Simulation summary

Compound  Symmetry  Theory  Result  experiment
Bi2Si3O9  P63/m  HSE06  high-frequency dielectric constant 3.20; lowest zone-center optical phonon frequency 63 cm^-1; frequency of the highest optical mode at the Γ point (LO–TO splitting included) 1107 cm^-1  -
CaTiF5  C2/c  HSE06, on the structure from r²SCAN+U  high-frequency dielectric constant 2.09  -
lead nickel vanadate (PbNi₂V₂O₈)  No. 110  HSE06, on the structure from r²SCAN+U  high-frequency dielectric constant 4.74  -
sodium hexahydroxyplatinate (Na₂Pt(OH)₆)  No. 148  r2SCAN  high-frequency dielectric constant 3.11  -
benitoite-type barium zirconium silicate  -  r2SCAN  high-frequency dielectric constant 2.86; lowest zone-center optical phonon frequency 63 cm^-1; frequency of the highest optical mode at the Γ point (LO–TO splitting included) 1120 cm^-1; average frequency ω_avg of the polar lattice vibrations 131 cm^-1  -
RaSrTi₂O₆  No. 123  r²SCANh  high-frequency dielectric constant 5.50; lowest zone-center optical phonon frequency -229 cm^-1; frequency of the highest optical mode at the Γ point (LO–TO splitting included) 803 cm^-1  -
ZnAlAsS  No. 29  r²SCANh  high-frequency dielectric constant 6.49; lowest zone-center optical phonon frequency 74 cm^-1; frequency of the highest optical mode at the Γ point (LO–TO splitting included) 428 cm^-1  -
Pb₂V₃O₉  No. 9  HSE06, on the structure from r²SCAN+U  high-frequency dielectric constant 4.76  -
Sn₂(PO₄)₂(SO₄)  No. 9  r²SCANh  high-frequency dielectric constant 2.53; lowest zone-center optical phonon frequency -51 cm^-1; frequency of the highest optical mode at the Γ point (LO–TO splitting included) 1308 cm^-1  -
zincblende gallium phosphide  -  r²SCANh  high-frequency dielectric constant 8.88; lowest zone-center optical phonon frequency 364 cm^-1; frequency of the highest optical mode at the Γ point (LO–TO splitting included) 403 cm^-1  electronic permittivity = 9.11 (cubic)
MgZnO₂  No. 33  HSE06  high-frequency dielectric constant 3.17; lowest zone-center optical phonon frequency 113 cm^-1; frequency of the highest optical mode at the Γ point (LO–TO splitting included) 677 cm^-1  -
sulvanite-type Cu3TaSe4  P-43m  r2SCAN  high-frequency dielectric constant 6.80  -